Computed values

W3MoO12 (#25) by PET-MAD-S 1.6 (machine-learned potential) → mean atomic volume 14 Å3/atom
Sc2LuAlO6 (#146) by PW91 → hole effective mass (harmonic mean over directions) 1.983 mₑ
Ta2S5 (#139), at 3 GPa by MACE-MPA-0 (machine-learned potential) → relative enthalpy ΔH vs. the Cmmm polymorph 297.9 meV per atom
AgIn2Au (#65) by PBE → mean atomic volume 22 Å3/atom
Zn2STe (#156), at 1.5 GPa by PET-OMat-S (machine-learned potential) → mean atomic volume 24 Å3/atom
Ti3Co2Ge2Si (Cmcm) by PBE → cell parameter a 3.832 angstrom, unit cell dimension b 9.435 angstrom, c-axis lattice parameter 12.68 angstrom
LaYO3 (#156) by LDA (remark: doubtful) → hole effective mass (harmonic mean over directions) 1.132 mₑ
PbAl2HfO6 (#123) by PBEsol → enthalpy of formation -2.6 eV atom⁻¹
CuAl2CGe (P3m1) by r2SCAN → electronic DOS in a window of about ±0.2 eV centered on the Fermi energy 0.236 states/eV per atom
Fe3PtNi3 (#160) by PBE → mean atomic volume 12 Å3/atom
YSc2InN4 (#25) by r2SCAN → hole effective mass (harmonic mean over directions) 0.418 mₑ
BaNiSe2 (#166), -1% biaxial strain in the (0001) plane by PBEsol → cell parameter a 4.047 angstrom, c-axis lattice parameter 19.67 angstrom, ρ 6.320 g/cm³, mean nearest-neighbor separation 2.744 angstrom, distance from nickel to the closest atom in its first coordination shell 2.607 angstrom, largest Ni–ligand distance in the first coordination shell 2.607 angstrom
Sb2Al2P3As (Amm2) by revPBE (remark: doubtful: it includes the strain energy of another functional's geometry) → enthalpy of formation 0.0 eV atom⁻¹
Pb2ZrSnO6 (#38) by SevenNet-l3i5 (machine-learned potential) → mean atomic volume 15 Å3/atom
La2I3Br3 (#174), -2% biaxial strain in the (11-20) plane by PBEsol → me* 1.49 mₑ
GaAl3Sb2As2 (#38) by MACE-MPA-0 (machine-learned potential) → bulk modulus B 58 GPa
In2AlNAs2 (Imm2), +1.2% shear strain between [001] and [010] by LDA → electronic DOS in a window of about ±0.2 eV centered on the Fermi energy 0.095 states/eV per atom, E(ε) − E(0) 0.389 meV per atom, shear stress 0.491 GPa
SiGe (P63mc), -1.5% biaxial strain in the (0001) plane by PBEsol → cell parameter a 3.861 angstrom, c-axis lattice parameter 12.95 angstrom, ρ 4.001 g/cm³, mean nearest-neighbor separation 2.378 angstrom, distance from silicon to the closest atom in its first coordination shell 2.357 angstrom, largest Si–ligand distance in the first coordination shell 2.416 angstrom
Zr3Al (#223) by rVV10 → electronic DOS in a window of about ±0.2 eV centered on the Fermi energy 1.128 states/eV per atom
WMo3 (#12), -1.5% biaxial strain in the (010) plane by r2SCAN → largest Mo–ligand distance in the first coordination shell 2.747 angstrom, ε⊥ (normal to the (010) plane) 1.337 %
YAlO3 (Imma) by r2SCAN → enthalpy of formation -3.6 eV atom⁻¹; vs experimental value: YAlO3 (perovskite, Pnma): formation enthalpy = -1813.4 kJ/mol (298 K)
pyrite-type CdS2, +1% uniaxial strain along [111] by optB88-vdW → E(ε) − E(0) 0.437 meV per atom, uniaxial stress (+ tensile, − compressive) 0.650 GPa
TiSiC2 (#156), +2% biaxial strain in the (0001) plane by PBE (remark: doubtful) → direction-averaged optical dielectric constant 13.45
Au (#166) by r2SCAN (remark: without LO-TO splitting) → highest phonon wavenumber at q = 0 (without LO–TO splitting) 117 cm^-1